DFT results

| Compound | Case | Method | Remark | ΔEa,app (covered − clean), with gas-phase reference states [eV] |
|---|---|---|---|---|
| reaction AlH3(N(CH3)3)* → AlH3* + N(CH3)3* on Mo(110) precovered with 2.9 (CH3)3CN per nm² | 1.75 nm² surface supercell | RPBE//rev-vdW-DF2 | the clean surface was searched harder than the layer; only an estimate, as no saddle converged; the clean surface's cell may differ in width | 1.29 |